orthorhombic Hg1 S3 Zn2 (Imm2) | r2SCAN+rVV10 | net magnetic moment 0.00 μB per atom
tetragonal As3 Ce2 Cu2 O1 (P4/nmm) | r2SCAN (remark: the magnetic order is undecided) | net magnetic moment 0.04 μB per atom